Calculated properties

Zr3Rh2PdAlIn2 (Amm2); r2SCAN; computed band gap: 0.00 eV